DFT results

Within r2SCAN, tritin tetroxide (P42/mbc) is found to have an energy separation ΔE to the next valence band of 0.00 eV.
In3Ga (Pmmn) was studied in r2SCAN, where its reflectance at a wavelength of 450 nm equals 86 %, its reflectance at a wavelength of 550 nm equals 85 %, its reflectance at a wavelength of 633 nm equals 86 % and its reflectance at a wavelength of 650 nm equals 86 %.